1. rhombohedral Sc2Cd2C (R-3m): PET-OMat-S (machine-learned potential) softest optical mode frequency at q = 0 (negative if unstable) 43.60 cm^-1
2. hexagonal MoNiGa (P-62m): r²SCAN density of states N(E) averaged over approximately EF ± 0.2 eV 1.169 states/eV per atom
3. rhombohedral HfZrSnS6 (R3), pressure: 0.5 GPa: r2SCAN+D3(BJ) calculated energy band gap 0.74 eV
4. tetragonal Cd2MgS2Te (I-4m2): r2SCAN+rVV10 (remark: doubtful) directionally averaged hole effective mass (harmonic mean) 0.554 m₀
5. monoclinic Ba2MgInAu4Zn4 (C2/m): HISS density of states N(E) averaged over approximately EF ± 0.4 eV 0.354 states/eV per atom
6. Ti3Ta2NbC6 (P-3m1): mBEEF (remark: doubtful: it includes the strain energy of another functional's geometry) E_f -0.81 eV per atom
7. monoclinic CuRuCo4Ni4 (P2/m): MACE-MPA-0 (machine-learned potential) modulus of rigidity (Hill average) 94.83 GPa, E_Hill 246.1 GPa, ω_max(Γ) of the simulation cell 303.2 cm^-1, E_mix (ref. RuCo2Ni2 and CuCo2Ni2, both R-3m) 28.77 meV/atom, Voigt-Reuss-Hill Poisson ratio ν_VRH 0.297, aggregate compressional wave velocity VP 5.972 km/s
8. OsGe (P213): optB88-vdW E_f 0.28 eV per atom